First-principles data

substrate-free HfO2 film 2 cation layers thick, cut parallel to the (-111) plane of the monoclinic P21/c crystal, with 4 × (O replaced by 2 F) on each face per 44 Å² cell; LDA on r2SCAN+rVV10 geometries (remark: not checked against measurements; it may have no barrier to the lower form; only metastable); surface energy (mean of both faces, relative to the crystal and free HF and H2O at 0 K) -1.03 J/m2; energy relative to the bulk monoclinic (P21/c) phase and free HF and H2O at 0 K -702.7 meV per cation; energy change from the bare film (per O replaced by 2 F, taking up HF and giving off H2O, negative if favorable) -1.630 eV; magnitude of the difference between its faces' vacuum levels 0.00 eV
freestanding (001)-oriented ZrO2 thin film 3 cation layers thick, cut from the ferroelectric orthorhombic Pca2_1 phase, polar axis c, with 1 × (F⁻ added on the positive face and O replaced by F on the negative face) per 27 Å² cell; PBEsol on r2SCAN+rVV10 geometries (remark: not checked against measurements); surface energy (mean of both faces, relative to the crystal and free HF and H2O at 0 K) 0.96 J/m2; energy relative to the bulk monoclinic (P21/c) phase and free HF and H2O at 0 K 584.9 meV per cation; energy of the crystal that it was cut from relative to the bulk monoclinic (P21/c) phase 52.3 meV per cation; vacuum level at the polarization's positive face minus that at its negative face -1.28 eV